Computed values

| Crystal | Space group | Case | Functional | Calculated lowest direct band-gap energy E_dir [eV] |
|---|---|---|---|---|
| TlInSeCl₆ | I4̄, tetragonal | - | evGW0@PBEsol | 4.123 |
| KBiO₂ | C2/c, monoclinic | under biaxial strain of +3% in the (010) plane, other dimensions fixed | B1WC | 2.827 |